First-principles data

palmierite-type barium orthovanadate, +1% (0001) biaxial strain | r²SCAN | directional harmonic mean hole mass ⟨1/m_h*⟩⁻¹ 2.322 m_e | strain energy E_s 1.037 meV/atom | average of the two in-plane principal stresses (tension taken as positive) 1.236 GPa
F6NO2P (C2/m) | LDA (remark: doubtful) | directional harmonic mean hole mass ⟨1/m_h*⟩⁻¹ 5.705 m_e
CBrN (R3m) | LDA | directional harmonic mean hole mass ⟨1/m_h*⟩⁻¹ 1.397 m_e | G_H 8.03 GPa | VRH Young's modulus 20.58 GPa | elastic stiffness constant C11 16.12 GPa | elastic stiffness constant C12 6.81 GPa
CaNbO6V (Cm), +3% [010]/[100] shear strain | r²SCAN (remark: doubtful) | directional harmonic mean hole mass ⟨1/m_h*⟩⁻¹ 3.760 m_e